According to transition-state theory on r2SCAN+rVV10, the reaction MoO2Cl2 → MoO2Cl* + Cl* at a full inhibitor layer of 3-hexyne (bound by hexyne → C6H9* + ½ H2; 3.3 per nm²) on bare (110) face of molybdenum (1.54 nm² cell, gas at 10 Pa) (remark: not checked against measurements; from a constrained structure, not a true saddle; the adsorbed precursor is ionized, so this holds only at about one per cell; the top may be a constrained point on the way into the layer; with estimated vibrations) has an E<sub>a</sub>(from adsorbed state, 400 °C) in the Arrhenius rate law of 0.39 eV, a log10 of the prefactor of the reaction from the adsorbed state in s⁻¹ at 400 °C of 11.8 and a log10(k/s⁻¹) from the adsorbed state at 400 °C of 8.9. At the transition-state theory on ωB97M-V//r2SCAN+rVV10 level, the reaction Mo(CO)6 → Mo(CO)5* + CO at a full inhibitor layer of trimethoxy(phenyl)silane (bound by SiPh(OMe)3 + H* → SiC8H11O2* + CH4O; 2.1 per nm²), less one molecule per cell, on amorphous SiO<sub>2</sub> with 4.1×10¹⁴ OH/cm² (1.45 nm² cell, gas at 10 Pa) (remark: not checked against measurements; one patch of a glass that a learned potential made; the reference layer relaxed to a lower form; the slab has a lower form; with estimated vibrations) shows an E<sub>a</sub>(from adsorbed state, 250 °C) in the Arrhenius rate law of 1.23 eV, a log10(k/s⁻¹) from the adsorbed state at 250 °C of 0.4, a decadic logarithm of the reverse reaction rate constant, k in s⁻¹, at 250 °C of 7.0 and a log10 γ (γ = reaction probability per collision) at 250 °C of -9.8. According to transition-state theory on rev-vdW-DF2//r2SCAN+rVV10, the reaction O-H* + Hf(NMe2)4 → O-Hf(NMe2)3* + HNMe2 (Hf(NMe2)4 = tetrakis(dimethylamido)hafnium) at a full inhibitor layer of trimethoxy(phenyl)silane (bound by SiPh(OMe)3 + H* → SiC8H11O2* + CH4O; 2.5 per nm²), less one molecule per cell, on amorphous HfO<sub>2</sub> with 6.7×10¹⁴ OH/cm² (1.19 nm² cell, gas at 10 Pa) (remark: not checked against measurements; a higher saddle may lie on the way; a surface atom is drawn up, over an unknown barrier; an unconfirmed saddle; one patch of a glass that a learned potential made; the reference layer relaxed to a lower form; with estimated vibrations) has an E<sub>a</sub>(from adsorbed state, 250 °C) in the Arrhenius rate law of 0.93 eV, a log10(k/s⁻¹) from the adsorbed state at 250 °C of 1.4, a decadic logarithm of the reverse reaction rate constant, k in s⁻¹, at 250 °C of 9.1 and a log10 γ (γ = reaction probability per collision) at 250 °C of -10.9. According to transition-state theory on optB88-vdW//r2SCAN+rVV10, the reaction [CHO2]* + Ru(tmm)(CO)3 → [CHO2]Ru(tmm)(CO)2* + CO (Ru(tmm)(CO)3 = tricarbonyl(trimethylenemethane)ruthenium) at a full inhibitor layer of HCOOH (bound by HCOOH + NH2* → CHO2* + NH3; 4.3 per nm²), less one molecule per cell, on amorphous Si3N4 with 4.3 NH2 and 4.3 NH per nm² (1.16 nm² cell, gas at 10 Pa) (remark: not checked against measurements; its edge-sharing tetrahedra may be unusually reactive; one patch of a glass that a learned potential made; the slab has a lower form; with estimated vibrations) has an E<sub>a</sub>(from adsorbed state, 250 °C) in the Arrhenius rate law of 1.55 eV, a log10(k/s⁻¹) from the adsorbed state at 250 °C of -1.4, a decadic logarithm of the reverse reaction rate constant, k in s⁻¹, at 250 °C of 7.6, an E<sub>a</sub> for desorption of the gaseous product (Arrhenius, 250 °C) of 0.19 eV, a log10 k<sub>des</sub> (k<sub>des</sub> in s⁻¹) for the gaseous product at 250 °C of 12.4 and a log10 γ (γ = reaction probability per collision) at 250 °C of -12.5.